| compound | case | functional | remark | result |
|---|---|---|---|---|
| low-cristobalite SiO₂(101) with 4.9 single silanol groups per square nanometre | reaction O-MoCl3(OH)* + H2O → O-MoCl2(OH)2* + HCl (co-reactant's ligand exchange; following O-H* + MoCl5 → O-MoCl4* + HCl and then O-MoCl4* + H2O → O-MoCl3(OH)* + HCl; the grafted Mo is bonded to one O of the surface), 1.63 nm² slab cell | HSE06-D3(BJ)//r2SCAN+rVV10 | not checked against measurements | energy of adsorption before reaction, with negative values for bound states -0.98 eV; E(separated products) − E(separated reactants) 0.28 eV; reaction energy at the most stable site found, from separated reactants to separated products 0.20 eV; reaction energy ΔE, separated reactants → adsorbed products (before desorption) -0.27 eV; desorption energy E_des (gaseous product) 0.54 eV |
| otherwise H-passivated Si(110) surface | reaction SiHCl3(g) → SiHCl2* + Cl* (dissociative adsorption) at two top atoms that surface each other across a trough (bare Si and bare Si), 1.25 nm² slab cell | rev-vdW-DF2//r2SCAN+rVV10 | not checked against measurements | energy of adsorption before reaction, with negative values for bound states -0.31 eV; overall reaction energy, from the separated reactants to the product -2.23 eV |